Within TPSS, Sc5CNCl7 in P-1 (far pair) is found to have an electronic DOS in a window of about ±0.4 eV centered on the Fermi energy of 0.317 states/eV per atom.
Neutral V_Pt (site 1 of 5) in Pt5Pd7 in Cm (36-atom cell) was studied in DFT-PBEsol, where its electronic DOS in a window of about ±0.4 eV centered on the Fermi energy equals 1.551 states/eV per atom.
Within DFT-HSE06, neutral V_Ba (9-fold site) in Ba3Ti2O6 in I4/mmm (44-atom cell) is found to have an electronic DOS in a window of about ±0.4 eV centered on the Fermi energy of 0.220 states/eV per atom.
Within r2SCAN+SOC, As_Ge (site 2 of 2) in Y2Ge in P31m (1 in 9) is found to have an electronic DOS in a window of about ±0.4 eV centered on the Fermi energy of 1.091 states/eV per atom.
Within DFT-HSE06, TcSi in P213 is found to have an electronic DOS in a window of about ±0.4 eV centered on the Fermi energy of 0.502 states/eV per atom.
Within DFT-r2SCAN, Hf3Zr2Se6Te4 in P3m1 is found to have an electronic DOS in a window of about ±0.4 eV centered on the Fermi energy of 0.201 states/eV per atom.
Cu3AuAg2Zn8 in Pm was studied in WC, where its electronic DOS in a window of about ±0.4 eV centered on the Fermi energy equals 0.238 states/eV per atom.
Within DFT-HSE06, In substituting for Ti in TiPd2 in I4/mmm (1 in 9) is found to have an electronic DOS in a window of about ±0.4 eV centered on the Fermi energy of 0.452 states/eV per atom.
Pu2ZnGa3 in R-3m was studied in DFT (LDA), where its electronic DOS in a window of about ±0.4 eV centered on the Fermi energy equals 1.696 states/eV per atom, its spin polarization near the Fermi level equals 74.03 % and its maximum atom-resolved spin moment equals 4.846 Bohr magnetons.
Within r2SCAN+rVV10, Cr substituting for V (site 2 of 3) in V5Mn6Ga in C2/m (1 in 10) (remark: doubtful) is found to have an electronic DOS in a window of about ±0.4 eV centered on the Fermi energy of 0.564 states/eV per atom, a spin polarization near the Fermi level of 7.64 %, a net spin magnetization integrated over the cell of 16.3 Bohr magnetons and a maximum atom-resolved spin moment of 3.139 Bohr magnetons.
Sc5S2 in C2/c was studied in HISS, where its electronic DOS in a window of about ±0.4 eV centered on the Fermi energy equals 0.581 states/eV per atom.
Cd substituting for In (next to 2 Ga and 10 In) in In6Ga in C2/m (1 in 24) was studied in DFT-HSE06, where its electronic DOS in a window of about ±0.4 eV centered on the Fermi energy equals 0.350 states/eV per atom.
TiTa2Ru5Al2 in P4/mmm was studied in DFT (LDA), where its electronic DOS in a window of about ±0.4 eV centered on the Fermi energy equals 0.447 states/eV per atom.
Within DFT-HSE06, Au_Zn (next to 2 Sc, 2 Y and 10 Zn) in YScZn6 in P4/mmm (1 in 24) is found to have an electronic DOS in a window of about ±0.4 eV centered on the Fermi energy of 0.240 states/eV per atom.
Within r2SCAN+D3(BJ), neutral V_In (5-fold site) in SrMg2In6 in Immm (36-atom cell) (remark: doubtful: a label or description may not fit the structure that was computed) is found to have an electronic DOS in a window of about ±0.4 eV centered on the Fermi energy of 0.356 states/eV per atom.
Within DFT-PBEsol, Sb_Bi in Lu3BiO3 in C2/m (1 in 4) is found to have an electronic DOS in a window of about ±0.4 eV centered on the Fermi energy of 0.111 states/eV per atom.
Within DFT-r2SCAN, neutral V_Nb in NbCoAs in Pnma (24-atom cell) is found to have an electronic DOS in a window of about ±0.4 eV centered on the Fermi energy of 0.629 states/eV per atom.
Within DFT-HSE06, Zr_Y (site 1 of 3) in Y7Rh3 in P63mc (1 in 28) is found to have an electronic DOS in a window of about ±0.4 eV centered on the Fermi energy of 0.888 states/eV per atom.
Within DFT-PBEsol, PdPt4Te in Cm (remark: doubtful: the average over energy may be far from the value at the Fermi level itself, and can even change the other way) is found to have an electronic DOS in a window of about ±0.4 eV centered on the Fermi energy of 0.742 states/eV per atom.
ZrNbNi2Si4 in P4mm was studied in MS-PBEl, where its electronic DOS in a window of about ±0.4 eV centered on the Fermi energy equals 0.572 states/eV per atom.
Neutral V_Hf (site 1 of 3) in Hf3Ti2Se9Te in P3m1 (45-atom cell) was studied in r2SCAN+SOC, where its electronic DOS in a window of about ±0.4 eV centered on the Fermi energy equals 0.347 states/eV per atom.
TlPdF3 in Pm-3m was studied in WC, where its electronic DOS in a window of about ±0.4 eV centered on the Fermi energy equals 0.274 states/eV per atom.
Neutral V_Te (site 1 of 2) in La4AsTe3 in R-3m (32-atom cell) was studied in DFT-HSE06, where its electronic DOS in a window of about ±0.4 eV centered on the Fermi energy equals 0.476 states/eV per atom.
Within DFT-PBEsol, Y substituting for Hf in HfZrZn4 in F-43m (1 in 4) is found to have an electronic DOS in a window of about ±0.4 eV centered on the Fermi energy of 0.933 states/eV per atom.
Within r2SCAN+SOC, Sc_Ti in TiWCoPt in Pmmm (1 in 8) is found to have an electronic DOS in a window of about ±0.4 eV centered on the Fermi energy of 0.828 states/eV per atom.
Neutral S_Te (next to 2 Nb and 1 W) in a sheet of NbWS2Te2 (36-atom cell) was studied in r2SCAN+SOC, where its electronic DOS in a window of about ±0.4 eV centered on the Fermi energy equals 0.466 states/eV per atom.
Zr2RuGa3 in P63/mmc was studied in r2SCAN+SOC, where its electronic DOS in a window of about ±0.4 eV centered on the Fermi energy equals 0.654 states/eV per atom.
Neutral Va_Pd in V3Pd2 in I4/mmm (25-atom cell) was studied in HSEsol, where its electronic DOS in a window of about ±0.4 eV centered on the Fermi energy equals 0.637 states/eV per atom.
Within BEEF-vdW, neutral V_Cu (next to 5 Co and 7 Cu) in RuCo6Cu5 in Pm (48-atom cell) is found to have an electronic DOS in a window of about ±0.4 eV centered on the Fermi energy of 1.001 states/eV per atom, a spin polarization near the Fermi level of -55.46 %, a net spin magnetization integrated over the cell of 40.59 Bohr magnetons and a maximum atom-resolved spin moment of 1.722 Bohr magnetons.
Within DFT-r2SCAN, Au substituting for Pt (next to 8 Cr and 4 Pt) in Cr5Pt3 in Cmmm (1 in 12) (remark: doubtful) is found to have an electronic DOS in a window of about ±0.4 eV centered on the Fermi energy of 0.543 states/eV per atom, a spin polarization near the Fermi level of 18.84 %, a net spin magnetization integrated over the cell of 13.07 Bohr magnetons and a maximum atom-resolved spin moment of 3.120 Bohr magnetons.
Within MS1, Hg_Zn in Ba3Sr3AgZn2 in P31m (1 in 6) is found to have an electronic DOS in a window of about ±0.4 eV centered on the Fermi energy of 1.225 states/eV per atom.
Ga_Pt in Pt2Si in I4/mmm (12.5% Ga) was studied in DFT-r2SCAN, where its electronic DOS in a window of about ±0.4 eV centered on the Fermi energy equals 0.361 states/eV per atom.